DFT results

With DFT-PBEsol, we obtain for Pb2ZrTiO6 (P4mm) (-3.6% biaxial strain in the (110) plane) a strain energy per atom of 26.46 meV/atom and a ⟨σ∥⟩ (tension positive) of -9.462 GPa.

With GFN1-xTB (tight binding), we obtain for Al2GaInP4 (R3m, rhombohedral) (-1.5% [0001] uniaxial strain) a strain energy per atom of 1.809 meV/atom and a σ (uniaxial, tension positive) of -1.709 GPa.

With DFT-r2SCAN, we obtain for marcasite RuP2 (+3% [100] uniaxial strain) (remark: doubtful) a strain energy per atom of 13.80 meV/atom.

Calculations on Mo3VGe4Si4 (Imm2, orthorhombic) (+2.4% biaxial strain in (001), no Poisson relaxation) with SevenNet-0 (machine-learned potential) yield a strain energy per atom of 18.61 meV/atom and a ⟨σ∥⟩ (tension positive) of 8.191 GPa.

With PET-OMat-S (machine-learned potential), we obtain for NiCo3Si8 (Pm-3m, cubic) (-1% [110] uniaxial strain) a strain energy per atom of 0.652 meV/atom and a σ (uniaxial, tension positive) of -1.685 GPa.

With SevenNet-0 (machine-learned potential), we obtain for Ag6BiSbSe6 (R3) (+4.5% shear strain between [11-20] and [1-100]) a strain energy per atom of 0.263 meV/atom and a shearing stress of 0.030 GPa.

Calculations on NbZr2HfO8 (P-4m2, tetragonal) ((110) biaxial strain, ε = -2%) with MACE-MPA-0 (machine-learned potential) yield a strain energy per atom of 12.58 meV/atom and a ⟨σ∥⟩ (tension positive) of -9.146 GPa.

With SevenNet-l3i5+D3(BJ) (machine-learned potential), we obtain for AlGaIn2O6 (Cm, monoclinic) (+2% biaxial strain in (001), no Poisson relaxation) a strain energy per atom of 9.751 meV/atom and a ⟨σ∥⟩ (tension positive) of 6.210 GPa.

With PET-OMat-S (machine-learned potential), we obtain for TiHfO4 (Pc, monoclinic) (ε = +1.5% along [001], all other strain components zero) a strain energy per atom of 2.728 meV/atom and a σ (uniaxial, tension positive) of 5.192 GPa.

With DFT-r2SCAN, we obtain for Ni3PtGe4 (Pm, monoclinic) ((001) biaxial strain, ε = +4.5%) (remark: doubtful: it includes the strain energy of another functional's geometry) a strain energy per atom of 53.54 meV/atom.

With PBEsol0, we obtain for h-ScN (P6_3/mmc, hexagonal) (-1% [0001] uniaxial strain) (remark: doubtful: it includes the strain energy of another functional's geometry) a strain energy per atom of 0.765 meV/atom.

With AM05, we obtain for ZnGaInO4 (R3m, rhombohedral) (+2% [11-20] uniaxial strain) a strain energy per atom of 2.116 meV/atom and a σ (uniaxial, tension positive) of 2.750 GPa.